the gas-phase oxidative addition Ir(acac)(CO) + H2 → IrH2(acac)(CO), acac: acetylacetonate / ωB97X-D3(BJ) / Hirshfeld charge of Ir in the first reactant 0.11 e / H–H distance of the second reactant's reacting bond 0.76 Å / bond order (Mayer) of the second reactant's H-H bond involved in the reaction 1.00
reactant complex of the gas-phase abstraction Ir(acac)(cod) + OH → Ir(CH3C(O)CHC(CH2)O)(cod) + H2O, doublet; acac: acetylacetonate, cod: 1,5-cyclooctadiene / ωB97M-V//ωB97X-D3(BJ) (remark: not checked against measurements) / ΔH(298 K) relative to separated reactants -156.6 kJ mol⁻¹
am-InGaZnO4 with a surface OH concentration of 6.9 per nm², Si atom (in Cl4Si2; bonded to 3 Cl and Si) of the adsorbed product of the step O-H* + O-Si(SiCl3)Cl2* → (O)2Si(SiCl3)Cl* + HCl (earlier: Si2Cl6 binds at O-H and loses Cl as HCl; SiCl3 = trichlorosilyl), coverage 0.86 per nm² / HSE06 ΔSCF on r²SCAN+rVV10 geometries (remark: its lab check passed, but had no case like this; one small patch, and a learned potential made the glass; the surface is metastable, as it has a lower form; the product may have lower forms) / Si 2p3/2 binding energy (referenced to the vacuum level of the adsorbate-free surface, calibrated to one measured line) 107.97 eV
bare ruthenium(0001), reaction MoCl5 → MoCl4* + Cl*, 1.01 nm² cell / r²SCAN+rVV10 (remark: not checked against measurements) / annealed-surface reaction energy, separated reactants to adsorbed products -6.77 eV
Gd–Ti co-doped polar o-phase HfO2 (Pca2_1) with Gd on 6.25% and Ti on 3.12% of cation sites, compensated by vacancies on 1.56% of O sites, stress-free, one quasi-random Hf29Gd2TiO63 cell, uniform polarization reversal with the polar and spacer layers swapping roles / r²SCAN+rVV10 (remark: not checked against measurements) / energy of the switched state referenced to the as-built state, dopants staying on the same sites 6.8 meV per formula unit / ½ΔP on switching, c-axis component 49.4 μC/cm²
one Re atom on a free-standing graphene membrane with a H-terminated nanopore made by removing one six-membered ring, with 6 rim atoms bearing one H each / RPBE on r²SCAN+rVV10 geometries (remark: the same calculation in r2SCAN+rVV10 missed its lab check; a lower state that displaces an atom of the sheet isn't counted) / energy relative to an adatom on the pristine sheet at its deepest site -0.60 eV
non-crystalline In–Ga–Zn oxide with [In]:[Ga]:[Zn] = 1:3:6, O atom (neighbours Zn at 1.88 Å (which has 4 O), Zn at 1.91 Å (4 O), In at 2.13 Å (5 O); 2.81 Å from the defect) at an O vacancy (charge +1; the missing O was bonded to 1 Ga and 3 Zn; nearest metals Zn at 1.8 Å, Zn at 2.1 Å, Zn at 2.3 Å, Ga at 2.7 Å and Zn at 2.9 Å) / HSE06 on r²SCAN geometries (remark: not checked against measurements; a learned potential made the glass; this form is never the stable one in HSE06) / oxygen-17 isotropic hyperfine coupling (HFC) -52.0 MHz / smallest-magnitude principal component of the oxygen-17 hyperfine interaction -43.2 MHz / ¹⁷O HFC tensor principal value of intermediate magnitude -43.5 MHz / largest-magnitude principal value of the ¹⁷O hyperfine tensor -69.3 MHz
reaction Ti(N(CH3)2)2* + H* → Ti(N(CH3)2)* + HN(CH3)2* on Si/Ti-terminated Ti5Si3(0001) / r²SCAN+rVV10//rev-vdW-DF2 (remark: this method puts whole depositions too far uphill; run without spin, with rev-vdW-DF2's change with spin added; the program warned about an electronic state) / reaction energy with each species adsorbed separately 1.68 eV
dissociation of adsorbed CH2CHCH into CHCHCH* and H* on Si-terminated C54 TiSi2(111) / rev-vdW-DF2 (remark: the surface itself rearranges) / TS C···H distance (bond cleavage) 1.47 Å / modulus of the imaginary harmonic frequency of the transition structure on a rigid slab 880 cm⁻¹ / Q_ads^TS (Bader, net) -1.87 e / ZPVE correction to the forward barrier height -0.15 eV
S at the Cu Σ11 (332) symmetric tilt GB with [1-10] tilt axis (fcc), substituting on the most compressed Cu site, one solute atom per 1.20 nm² / DFT (r2SCAN) (remark: this method missed its lab check) / ΔE_seg (bulk Cu substitutional reference, negative = exothermic segregation) 0.01 eV
α-cristobalite SiO2(101) with 4.9 single silanols per nm², etch step (*O)3ZrF + HCl(g) → (*O)2ZrClF···*OH (HCl adding across the Zr-O back bond; Zr in place of the reacting Si atom), 1.63 nm² cell / transition-state theory on r²SCAN+rVV10 (remark: this method missed its lab check on barriers) / log₁₀ of the barrier-crossing rate (s⁻¹ per free site) from the gas phase at 600 °C and 1 Torr 4.1
F on O's site in amorphous In-Ga-Zn oxide (In:Ga:Zn = 1:1:2), Fermi level at the conduction band minimum, against ½F2 and ½O2 / hybrid DFT (HSE06) (remark: a learned potential made the glass; not checked against measurements; some of its traps are shallow in r2SCAN, and may ionise in a larger cell) / formation energy spread (1σ) over sites at charge -1 0.69 eV
the gas-phase dissociation GeH2Cl2⁻ → GeH2Cl + Cl⁻ / ωB97M-V//ωB97X-D3(BJ) (remark: not checked against measurements) / 0 K dissociation energy 1.46 eV
bare, unpassivated NiSi(010) (space group No. 62, Pnma setting, b shortest), Cl atom (in Cl2HSi; bonded to Si, and to Ni of the surface) of reacted SiHCl3 (split into Cl2HSi (on Ni and Si) and Cl (on Si)), coverage 0.89 per nm² / RPBE ΔSCF on r²SCAN+rVV10 geometries (remark: not checked against measurements; the thin slab distorts; the surface is metastable, as it has a lower form; other products may be lower) / ΔBE(Cl 2p3/2) vs. Cl bonded to Si in SiHCl3(g) (adsorbate-free surface work function Φ added) -2.40 eV
short-circuited metal-insulator-metal stack of hexagonal wurtzite AlN(0001) with SrO-terminated SrVO3(001) on both sides, 8 cation planes thick, cubic perovskite SrVO3 strained to fit the film, single domain / r²SCAN+rVV10 (remark: the same calculation in HSE06 missed its lab check; an electrode reconstructed; an interface reacted; sensitive to spin; a band edge is near the Fermi level in r2SCAN+rVV10, so carriers may spill into the film) / conduction-band offset from the electrode Fermi level (P away from the interface) 4.59 eV / conduction-band offset from the electrode Fermi level (P toward the interface) 0.17 eV / p-type SBH (polarization away from the interface) 0.17 eV / p-type SBH (polarization into the interface) 4.59 eV
aluminium nitride, interstitial Pd (Pd_i) / DD-RSH-CAM (remark: a lower state may be missing; less sure for a partly filled d or f shell; a charge may not be stable; this method missed its lab check) / transition level ε(4+/3+) measured from the VBM 0.19 eV / transition level ε(4+/3+) measured down from the CBM 6.20 eV / transition level ε(0/2-) measured from the VBM 6.16 eV / transition level ε(0/2-) measured down from the CBM 0.24 eV
amorphous In-Ga-Zn oxide (In:Ga:Zn = 2:2:1), O atom (bonded to 2 In, 1 Ga and 1 Zn at 1.94 to 2.24 Å) (the 2nd highest in coupling of 3 such), defect-free, quenched sample 1 / HSE06 on r²SCAN geometries (remark: such values missed their lab check; a learned potential made the glass) / C_Q(¹⁷O) 1.89 MHz
gaseous RhF6, name: rhodium hexafluoride / ωB97M-V without VV10//ωB97X-D3(BJ) (remark: not checked against measurements) / average static electronic dipole polarizability 8.68 Å³
NiPdP in P-62m, r2SCAN structure / LAK + Boltzmann transport with a constant mean free path (remark: the same calculation in r2SCAN missed its lab check) / nH(295 K) from the magnitude of the mean Hall coefficient 10.8 ×10²² cm⁻³ / Hall mobility per nanometre of carrier mean free path (T = 295 K) 0.445 cm²/(V s)
isolated neutral H–K atom pair, lowest electronic state found / scalar-relativistic r²SCAN / energy of the next electron configuration found above the lowest at 0.35 Å separation 0.29 eV / energy of the next electron configuration found above the lowest at 0.4 Å separation 0.39 eV / energy of the next electron configuration found above the lowest at 0.45 Å separation 0.40 eV / energy of the next electron configuration found above the lowest at 0.5 Å separation 0.32 eV / energy of the next electron configuration found above the lowest at 0.6 Å separation 0.07 eV / energy of the next electron configuration found above the lowest at 0.9 Å separation 0.05 eV
wurtzite-structure AlN with 33.3% of its cation sites occupied by Sb, stress-free, one quasi-random Al32Sb16N48 cell, single domain / r²SCAN+rVV10 (remark: this method missed its lab check; the gap is narrow, which makes responses unsure) / piezoelectric strain constant d31 -0.4 pm/V / piezoelectric strain constant d15 -0.6 pm/V
sp²-bonded amorphous BN, one H2 molecule, at one cell's bottleneck, in a ring of 7 B and 7 N atoms, centred 2 Å from the nearest atom of the undisturbed glass, closest contact H to N 1.93 Å / transition-state theory on r²SCAN+rVV10 (remark: not checked against measurements; the glass is a bond-switching model; for the intact gas, which may also react with the glass; uncertain by an order of magnitude or more; a real film may be far more permeable) / log₁₀ gas permeability in mol·m/(m²·s·Pa), that cell, dilute limit, 25 °C -41.2 / log₁₀ gas permeability in mol·m/(m²·s·Pa), that cell, dilute limit, 200 °C -31.0 / log₁₀ gas permeability in mol·m/(m²·s·Pa), that cell, dilute limit, 400 °C -25.8
the gas-phase dissociative ionization e⁻ + GeH2(py) → GeH(py) + H⁺ + 2 e⁻, py: pyridine / CCSD(T)//ωB97X-D3(BJ) (remark: not checked against measurements) / thermodynamic threshold energy at 0 K 16.52 eV
reaction Al(CH3CH(CH2)CH3)(acac)* → Al(acac)* + CH3CH(CH2)CH3* on Al-terminated θ-CuAl2(001), acac: acetylacetonate / rev-vdW-DF2 (remark: this method missed its lab check) / activation barrier relative to the adsorbed reactant 1.42 eV